Calculated properties

Crystal & Symmetry & Case & Method & Result \\
\hline
C15 PuPt$_2$ & - & neutral Pt monovacancy, 24-atom host supercell, Pt-rich regime & GGA-PBEsol & formation energy 2.46 eV \\
(110)-oriented tetragonal Al1 Sc2 Y1 surface & P4mm & 9.4 Å slab & r²SCAN & density of states within about 0.2 eV of the Fermi energy 1.154 states/eV per atom \\
orthorhombic Au1 Co1 K2 O4 & Amm2 & - & GGA-PBEsol & θ$_D$ from the mean sound velocity 239.9 K \\
rhombohedral As2 Hf1 La1 & R-3m & - & r²SCAN & unit-cell edge length a 4.036 Å; cell parameter along the c axis 20.29 Å; crystallographic density D$_x$ 8.130 g/cm3; mean nearest-neighbour (NN) spacing 2.818 Å; shortest interatomic distance d$_{min}$ 2.751 Å \\